Simulation summary

Within SOGGA, indium phosphide (I4/m) (at 1 GPa) is found to have a calculated bandgap of 0.00 eV. As measured, InP (phase not stated) has a band gap of 1.35 eV (direct, unstrained).
La3Y3Bi3TeSe2 (Cm) was studied in r2SCAN+D3(BJ)-ATM, where its heat of formation equals -1.61 eV atom⁻¹.
Within PBEsol+DMFT, TiAgSn (F-43m) (constrained to the ScAgSn lattice) is found to have a largest lasting magnetic moment of any d shell in the paramagnetic regime of 0.777 μB, a largest instantaneous d-electron local moment of 1.821 μB and a ratio of the quasiparticle effective mass to the band mass of 1.622.
Within HSE06, LaAgTe (P4/nmm) is found to have a heat of formation of -1.04 eV atom⁻¹.